Computed values

Br2CsI4In2Y (space group P1), +2% [001] uniaxial strain / HSE06 hybrid DFT / calculated smallest valence-to-conduction band gap at the same k-point 3.084 eV
Sn3GeSe4 (space group Cm), at 1.5 GPa / DFT (PBEsol) / calculated smallest valence-to-conduction band gap at the same k-point 0.680 eV